Calculated properties

Ni2CuSb (Fm-3m), r2SCAN structure
functional: DFT (r2SCAN)
remark: the lattice has imaginary phonons at 295 K in one or more functionals
specific Sharvin conductance, (001) plane: 1.00 ×10¹⁵ S/m²
specific Sharvin conductance, (110) plane: 0.973 ×10¹⁵ S/m²
specific Sharvin conductance, (111) plane: 0.986 ×10¹⁵ S/m²

the asymmetric 61.9° grain boundary (1 -5 5)/(-7 -1 1) (Σ17) in CsCl-type ScAl
functional: DFT (r2SCAN)
remark: a lower structure may exist; may depend on the cell's size
circumradius of the largest empty Delaunay sphere through the nuclei: 2.51 Å